Calculated properties

Task: estimate the ωB97M-V//ωB97X-D3(BJ) result for SiFCl₃⁺ → SiCl₃⁺ + F (gas phase) (remark: not checked against measurements).
Answer: 0 K dissociation energy 2.76 eV

Q: What does ωB97M-V//ωB97X-D3(BJ) give for the gas-phase dissociation InCl2(NEtMe)⁺ → InCl(NEtMe)⁺ (rearranged) + Cl (remark: not checked against measurements; the ion is at best metastable)?
A: The 0 K dissociation energy is 2.82 eV.

Task: estimate the ωB97M-V//ωB97X-D3(BJ) result for the gas-phase dissociation AlMe2(SH)⁺ → AlMe(SH)⁺ + CH3 (remark: not checked against measurements).
Answer: 0 K dissociation energy 0.95 eV

Task: estimate the ωB97M-V//ωB97X-D3(BJ) result for the gas-phase dissociation NFBr2⁻ (much stretched) → NFBr + Br⁻ (remark: not checked against measurements).
Answer: 0 K dissociation energy 0.23 eV

Q: What does ωB97M-V//ωB97X-D3(BJ) give for the gas-phase dissociation SiMe3(OH)⁺ → SiMe3⁺ + OH (remark: not checked against measurements)?
A: The 0 K dissociation energy is 2.35 eV.

Task: estimate the ωB97M-V//ωB97X-D3(BJ) result for the gas-phase dissociation Sn(nBu)Cl3⁺ → Sn(nBu)Cl2⁺ + Cl (remark: not checked against measurements).
Answer: 0 K dissociation energy 1.32 eV

Q: What does ωB97M-V//ωB97X-D3(BJ) give for the gas-phase dissociation Ir(acac)(CO)2⁺ → Ir(acac)(CO) + CO⁺ (acac: acetylacetonato) (remark: not checked against measurements)?
A: The 0 K dissociation energy is 9.13 eV.

Task: estimate the ωB97M-V//ωB97X-D3(BJ) result for the gas-phase dissociation CoMe(CO)4⁻ (rearranged) → Co(CO)4⁻ + CH3 (remark: not checked against measurements; far from the other functionals; the double hybrid and the other functionals disagree).
Answer: 0 K dissociation energy 0.29 eV

Task: estimate the ωB97M-V//ωB97X-D3(BJ) result for the gas-phase dissociation MgH(vinyl)⁺ → Mg(vinyl) + H⁺ (remark: not checked against measurements).
Answer: 0 K dissociation energy 7.96 eV

Task: estimate the ωB97M-V//ωB97X-D3(BJ) result for the gas-phase dissociation InCpCl2⁺ (rearranged) → InCpCl⁺ (rearranged) + Cl (remark: not checked against measurements).
Answer: 0 K dissociation energy 2.03 eV

Q: What does ωB97M-V//ωB97X-D3(BJ) give for the gas-phase dissociation AlH(NMe2)2⁺ → Al(NMe2)2⁺ + H (remark: not checked against measurements)?
A: The 0 K dissociation energy is 2.23 eV.

Task: estimate the ωB97M-V//ωB97X-D3(BJ) result for the gas-phase dissociation MoCpCl(CO)2⁺ → MoCp(CO)2⁺ + Cl (remark: not checked against measurements; a ground state's spin is unsure).
Answer: 0 K dissociation energy 3.72 eV

Q: What does ωB97M-V//ωB97X-D3(BJ) give for the gas-phase dissociation Ir(MeCp)2⁺ → Ir(MeCp)⁺ + MeCp (remark: not checked against measurements)?
A: The 0 K dissociation energy is 6.98 eV.

Q: What does ωB97M-V//ωB97X-D3(BJ) give for the formation of WHCl₄⁺ by gas-phase elimination of atomic Cl from the rearranged molecular ion WHCl₅⁺ (remark: not checked against measurements)?
A: The 0 K dissociation energy is 3.04 eV.

Q: What does ωB97M-V//ωB97X-D3(BJ) give for anion dissociation (IrBr₄⁻ → IrBr₃⁻ + Br, gas phase) (remark: not checked against measurements; a ground state's spin is unsure)?
A: The 0 K dissociation energy is 2.68 eV.

Q: What does ωB97M-V//ωB97X-D3(BJ) give for the unimolecular decomposition of the isolated WF₃(OH) cation to WF₃ + OH⁺ (remark: not checked against measurements; a ground state's spin is unsure)?
A: The 0 K dissociation energy is 9.24 eV.

Task: estimate the ωB97M-V//ωB97X-D3(BJ) result for the gas-phase dissociation AlH(NHtBu)⁺ → AlH⁺ + NHtBu (remark: not checked against measurements).
Answer: 0 K dissociation energy 4.80 eV

Task: estimate the ωB97M-V//ωB97X-D3(BJ) result for the gas-phase dissociation cyclohexene⁺ → C6H9⁺ (SMILES [CH]1C=CCCC1) + H (remark: not checked against measurements).
Answer: 0 K dissociation energy 1.79 eV

Task: estimate the ωB97M-V//ωB97X-D3(BJ) result for the gas-phase dissociation Nb(NMe2)⁻ → Nb + NMe2⁻ (remark: not checked against measurements).
Answer: 0 K dissociation energy 3.47 eV

Q: What does ωB97M-V//ωB97X-D3(BJ) give for MoO₂Cl(OH)⁺ → MoO₂(OH)⁺ + Cl (gas phase) (remark: not checked against measurements)?
A: The 0 K dissociation energy is 1.97 eV.

Task: estimate the ωB97M-V//ωB97X-D3(BJ) result for the gas-phase dissociation PtMe2⁻ → PtMe + CH3⁻ (remark: not checked against measurements; includes a large, rough spin-orbit shift).
Answer: 0 K dissociation energy 3.43 eV

Task: estimate the ωB97M-V//ωB97X-D3(BJ) result for the gas-phase dissociation 4-MeOC6H4NH2⁻ (in loosely held pieces) → C6H6NO (SMILES Nc1ccc([O])cc1) + CH3⁻ (parent molecule: 4-methoxyaniline) (remark: not checked against measurements; the ion is at best metastable).
Answer: 0 K dissociation energy 1.76 eV

Q: What does ωB97M-V//ωB97X-D3(BJ) give for the gas-phase dissociation Ru(MeCp)2⁺ → Ru(MeCp)⁺ + MeCp (remark: not checked against measurements)?
A: The 0 K dissociation energy is 4.49 eV.

Task: estimate the ωB97M-V//ωB97X-D3(BJ) result for the gas-phase dissociation TaCl5(py)⁺ → TaCl4(py)⁺ + Cl (py: pyridine) (remark: not checked against measurements).
Answer: 0 K dissociation energy 0.71 eV